formula & space group & functional & elastic stiffness C44 [GPa] & elastic stiffness C55 [GPa] & elastic stiffness C66 [GPa] & elastic stiffness C15 [GPa] & elastic stiffness C25 [GPa] & elastic stiffness C35 [GPa] \\
\hline
Ba2AgZn2 & C2/m & r²SCAN & 7.5 & 9.2 & 8.4 & -2.6 & -1.4 & -3.9 \\